Compound, Space group, System, Functional, Result
monoclinic Mg7Pd2Ga2, C2/m, -, r²SCAN, interband imaginary permittivity ε″ at 0.5 eV 81; interband imaginary permittivity ε″ at 0.75 eV 59; interband imaginary permittivity ε″ at 1 eV 43; interband imaginary permittivity ε″ at 1.25 eV 37; interband imaginary permittivity ε″ at 1.5 eV 37; interband imaginary permittivity ε″ at 2 eV 23
trigonal Zr2NH2, P-3m1, -, r²SCAN, volume-normalised absorption cross-section of a small spherical particle in water over 400–700 nm 25 μm²/μm³; volume-normalised absorption cross-section of a small spherical particle in water over 700–1350 nm 4.3 μm²/μm³
monoclinic NaHgCdF6, Pc, -, r²SCAN, "electron density-of-states effective mass 17 m0; CB effective density of states at 300 K 1.8e+21 per cm³; spacing of the two lowest conduction bands in the spin channel of the CBM 0.00 eV; effective hole mass 18 m0; m*_DOS,h 12 m0; N_v at 300 K 1e+21 per cm³"
orthorhombic NiHfTe2, Cmce, -, r2SCAN+rVV10, V/N 24.4 Å3/atom
triclinic C6H20N6O8Pt, P-1, -, r2SCAN+rVV10, electron effective mass at 7° from the a axis 4.5 m0; electron effective mass at 8° from the normal to the ac plane 18 m0; electron mass 11° off the ab-plane normal 32 m0
monoclinic LiCo(SeO4)2, C2/m, -, r2SCAN+U, size of the Co NMR quadrupolar coupling C_Q 194 MHz; highest NQR transition frequency for Co 41.0 MHz; V_zz(Se) -6.03 ×10²¹ V/m²; EFG asymmetry parameter η at the Se site 0.44
rhombohedral Zn2In2Se5, R3m, -, HSE06, theoretical band gap E_g 0.54 eV
orthorhombic NiIr5, Cmmm, -, r²SCAN, R at λ = 450 nm 73 %; R at λ = 550 nm 75 %; R at λ = 633 nm 76 %; R at λ = 650 nm 76 %
monoclinic KMnHP3O10, C2/c, -, r2SCAN+U, spacing between the uppermost valence band and the next one of like spin 0.10 eV
tetragonal Rh2ZnSn2, P4/mbm, -, r²SCAN, interband imaginary permittivity ε″ at 3 eV 11; interband imaginary permittivity ε″ at 5 eV 17
tetragonal Ti2VNi, P4/mmm, -, r²SCAN, hyperbolic bandwidth 0.00 eV; mean interband ε″ (800–2500 nm) 42
Sr3Ir2Zn4, C2/m, 193Ir Mössbauer spectrum, r²SCAN, isomer shift (IS) at the Ir site relative to Ir metal 0.99 mm/s